First-principles data

A free-standing 1 nm diameter [110] nanowire of CoSi in P213 (46-atom Co23Si23 repeat unit) was studied in r2SCAN meta-GGA, where its proportion of bulk bonds up to 2.75 Å long missing from the unrelaxed as-cut structure equals 24 % and its undercoordinated atom fraction (as cut, before relaxation) equals 70 %.
Zn migration by the interstitial mechanism in CuAu-I ordered InGaAs2 in P-4m2 (an ordered alloy, path: the lowest for long-range travel within one plane, charge +2) was studied in DFT (PBEsol) (remark: a rival form or path lies close; not checked against measurements), where its ΔV_m (> 0 if the migration barrier rises under compression) equals -4.2 Å3, its strain derivative of the migration barrier for biaxial strain in the (001) plane (tensile positive) equals 13 meV/%, its lower limit over orientations of the change in hopping barrier per unit tensile strain, uniaxially stressed along [100] of the tetragonal cell equals 2 meV/% and its maximum strain derivative of the migration barrier over orientations, for tensile strain under uniaxial stress along [100] of the tetragonal cell equals 10 meV/%.